Formula & Space group & System & Method & Result \\
\hline
Zn$_5$CdSSe$_5$ & P3m1, #156 & neutral selenium vacancy (V$_{Se}$) (site 5 of 5), calculated in a cell of 36 atoms & PBEsol & computed widest DOS gap near the Fermi level E$_F$ 1.264 eV; computed HOMO-LUMO energy gap ΔE$_{HL}$ 1.264 eV \\
SnZrSe$_4$ & P2$_1$/m, #11 & sheet, layer count 2 & HSE12s & computed E$_g$ (direct) 1.652 eV \\
CuPd$_2$Mg & I4/mmm, #139 & cadmium incorporated on the palladium sublattice (Cd$_{Pd}$) (site 1 of 2), on 1 of 16 sublattice sites & PET-MAD-S 1.6 (machine-learned potential) & substitutional energy 0.58 eV \\
SiGe$_2$N$_4$(010) surface & P2$_1$/m, #11 & thickness t = 7.6 Å & HSE06@PBE & computed bandgap 2.26 eV \\